Computed values

isolated platinum adatom on the (100) surface of copper subjected to 1.5% tensile biaxial strain by transition-state theory on r²SCAN+rVV10 (remark: not checked against measurements; the prefactor is assumed, and may be tenfold off) => rate per path of exchange with a surface atom (25 °C) 37 s⁻¹, rate per path of exchange with a surface atom (100 °C) 5600 s⁻¹, rate per path of exchange with a surface atom (250 °C) 1.7e+06 s⁻¹, rate per path of exchange with a surface atom (400 °C) 4.1e+07 s⁻¹
Mo monomer on W(110) with a quarter of the first-layer atoms replaced by Si by transition-state theory on RPBE with r²SCAN+rVV10's prefactor (remark: not checked against measurements; the added element's arrangement is assumed; the prefactor is assumed, and may be tenfold off) => rate per path of exchange with a surface atom (25 °C) 1800 s⁻¹, rate per path of exchange with a surface atom (100 °C) 140000 s⁻¹, rate per path of exchange with a surface atom (250 °C) 2e+07 s⁻¹, rate per path of exchange with a surface atom (400 °C) 3.2e+08 s⁻¹
a single Cu adatom on Mo(110) with Sb in a quarter of its top layer by transition-state theory on r²SCAN+rVV10 (remark: not checked against measurements; a lower site may have been missed; the added element's arrangement is assumed; the prefactor is assumed, and may be tenfold off) => rate per path of exchange with a surface atom (25 °C) 390 s⁻¹, rate per path of exchange with a surface atom (100 °C) 38000 s⁻¹, rate per path of exchange with a surface atom (250 °C) 6.9e+06 s⁻¹, rate per path of exchange with a surface atom (400 °C) 1.2e+08 s⁻¹
Ru self-adatom on Ru(10-10) by transition-state theory on PBEsol (remark: the same calculation in r2SCAN+rVV10 missed its lab check on barriers; functionals disagree on its spin; the prefactor is assumed, and may be tenfold off) => rate per path of exchange with a surface atom (25 °C) 5.1e-20 s⁻¹, rate per path of exchange with a surface atom (100 °C) 1.5e-13 s⁻¹, rate per path of exchange with a surface atom (250 °C) 3.6e-06 s⁻¹, rate per path of exchange with a surface atom (400 °C) 0.044 s⁻¹
one Rh adatom on Rh(111) with substitutional Bi at x = 0.25 in the first atomic layer by transition-state theory on r²SCAN+rVV10 with PBEsol's prefactor (remark: not checked against measurements; the slab's magnetism may be an artefact; the added element's arrangement is assumed; the prefactor is assumed, and may be tenfold off) => rate per path of exchange with a surface atom (25 °C) 55 s⁻¹, rate per path of exchange with a surface atom (100 °C) 6200 s⁻¹, rate per path of exchange with a surface atom (250 °C) 1.3e+06 s⁻¹, rate per path of exchange with a surface atom (400 °C) 2.7e+07 s⁻¹
Cu monomer on Ta(110) with a quarter of the first-layer atoms replaced by Ni by transition-state theory on PBEsol (remark: not checked against measurements; the added element's arrangement is assumed; the prefactor is assumed, and may be tenfold off) => rate per path of exchange with a surface atom (25 °C) 1.8 s⁻¹, rate per path of exchange with a surface atom (100 °C) 500 s⁻¹, rate per path of exchange with a surface atom (250 °C) 310000 s⁻¹, rate per path of exchange with a surface atom (400 °C) 1.1e+07 s⁻¹
a single Ru adatom on Co(0001) with Ta in a quarter of its top layer by transition-state theory on RPBE (remark: not checked against measurements; the added element's arrangement is assumed; the prefactor is assumed, and may be tenfold off) => rate per path of exchange with a surface atom (25 °C) 3e-05 s⁻¹, rate per path of exchange with a surface atom (100 °C) 0.073 s⁻¹, rate per path of exchange with a surface atom (250 °C) 520 s⁻¹, rate per path of exchange with a surface atom (400 °C) 71000 s⁻¹